MnFe<sub>2</sub>Pt<sub>3</sub>Ni<sub>6</sub> in Pmm2 | GGA-PBEsol | formation energy from the elements -0.17 eV/atom
MnCuPd<sub>2</sub> in Pmmm | PET-OMat-S (machine-learned potential) (remark: not the ground state) | formation energy from the elements -0.22 eV/atom
AsTaBr<sub>8</sub> in P2/m | PBE+D3(BJ) | formation energy from the elements -0.85 eV/atom
SnGeO<sub>4</sub> in Pmn2<sub>1</sub> | GGA-PBEsol | formation energy from the elements -1.74 eV/atom